otherwise bare GaP(110) slab with adsorbed acetic acid, associative (non-dissociative) adsorption at 0.80 nm⁻² by ωB97M-V//r2SCAN+rVV10 (remark: the same calculation in r2SCAN+rVV10 missed its lab check) => adsorption energy (negative if bound) -1.19 eV
a free-standing (001) film of 6 cation layers cut from θ (C2/m) Al2O3, indexed on a 11.8 × 2.9 × 5.6 Å cell, 2×1 cell, with 1 H2O taken up on each face per 34 Å² cell by PBEsol on r2SCAN+rVV10 geometries (remark: the same calculation in r2SCAN+rVV10 missed its lab check) => energy change from the bare film (per H2O taken up, negative if favorable) -2.614 eV
α-cristobalite SiO2(101) surface with 4.9 single silanol groups per nm², C atom (in C8H23N4Ta; bonded to 2 H and N) of the adsorbed product of the step O-Ta(NMe2)4* + H → O-Ta(NMe2)3(NMeCH2)* + H2 (earlier: Ta(NMe2)5 binds at O-H and loses NMe2 as HNMe2), at a coverage of 0.61/nm² by r2SCAN ΔSCF on r2SCAN+rVV10 geometries (remark: its lab check passed, but had no case like this; the product may have lower forms) => core-level C 1s binding energy (from the vacuum level of the adsorbate-free surface, calibrated to one measured line) 289.86 eV
transition state for the gas-phase protolysis reaction RhCl3F3 + HCl → RhCl4F2 + HF, 2S+1 = 4 by ωB97X-D3(BJ) => H-F distance (forming bond) 0.94 Å, H-F Mayer bond order (forming bond) 0.89
Pd2Si [P-62m], vacancy-mediated lithium diffusion, Pd-site substitutional–vacancy pair, vacancy also on the Pd site by DFT-r2SCAN => Bader charge of Li (in the lowest state) 0.87 e, magnetic moment of Li (in the lowest state) 0 μB, relaxation volume (in the lowest state) -6.2 Å³, shortest Li-Si distance (in the lowest state) 2.68 Å, shortest Li-Pd distance (in the lowest state) 2.73 Å
amorphous oxide of In and Zn in the atomic ratio 1:3, H atom (neighbours Zn at 1.64 Å (which has 3 O), Zn at 1.65 Å (3 O); nearest O at 2.67 and 2.73 Å) at an O vacancy holding one H (charge -1; as H on metal; the missing O was bonded to 1 In and 3 Zn; nearest metals Zn at 1.9 Å, Zn at 2.0 Å, Zn at 2.1 Å, In at 2.2 Å and Zn at 3.1 Å) by DFT-r2SCAN (remark: such values missed their lab check, which had only other elements; a learned potential made the glass; it may ionize in a larger cell; metals trap two of the electrons, and in HSE06 such forms are almost never as stable as charge +1) => quadrupole coupling C_Q of ²H 0.082 MHz, field-gradient asymmetry η 0.26
gaseous W(SiH2Cl)Cp2Cl by ωB97X-D3(BJ) => dipole moment 5.59 D
the aqueous oxidation of the Si-Si bond of SiH(SiH3)2-SiH3 (a cluster model of silicon) by HO2⁻, 1 further explicit water, etchant at 1 mol/L, multistep oxidation by DLPNO-CCSD(T)/CBS//B3LYP-D4 plus ωB97M-V/SMD solvation (remark: this method missed its lab check; in ωB97M-V/SMD it lies below a neighboring minimum, so is no barrier from that side; with so few waters the separated reactants lie too high, so the etchant seems too reactive) => Gibbs energy of the first transition state relative to the separated reactants (Si-O forms, 25 °C) 32.0 kJ/mol